First-principles data

| compound | symmetry | case | theory | remark | enthalpy of formation [eV/atom] | expt. |
|---|---|---|---|---|---|---|
| chalcopyrite copper indium diselenide | - | - | PBE+D3(BJ) | doubtful: it includes the strain energy of another functional's geometry | -0.33 | formation enthalpy -200 kJ/mol |
| barium hydride chloride | P4/nmm | - | PBE+D3 | doubtful: it includes the strain energy of another functional's geometry | -1.79 | - |
| rock-salt lead selenide | - | - | PBEsol | - | -0.54 | formation enthalpy -102.9 kJ/mol (298 K) |
| MgZn5S4Te2 | P3m1 | - | PBEsol | - | -0.66 | - |
| Na3As2PH18 | P-3m1 | - | PBE | - | 0.23 | - |
| TiAg2BaS4 | I222 | - | r2SCAN | - | -1.29 | - |
| GaIn5As6 | Pm | - | LDA | - | -0.21 | - |
| B2CTe | P3m1 | - | rev-vdW-DF2 | - | 0.78 | - |
| ordered Ge0.25Si0.75 | P3m1 | - | PET-OMat-S (machine-learned potential) | - | 0.02 | - |
| Zn2KRbF6 | Fm-3m | - | r2SCAN+D3(BJ) | - | -2.84 | - |
| VWO4 | Pmn21 | - | SCAN | doubtful: it includes the strain energy of another functional's geometry | -2.40 | - |
| ZrHf3Pb4S12 | Pm | - | PBE | doubtful: it includes the strain energy of another functional's geometry | -1.14 | - |
| ordered EuSe0.25S0.75 | Pm-3m | - | MACE-MPA-0 (machine-learned potential) | - | -2.12 | - |
| Ga4N3Cl3 | Cm | - | MACE-MPA-0+D3(BJ) (machine-learned potential) | - | -0.66 | - |
| WMoS2Te2 | Pm | sheet, 1 layer | LDA | doubtful: it includes the strain energy of another functional's geometry | -0.57 | - |
| SnGeO4 | Immm | - | PBE | - | -1.55 | - |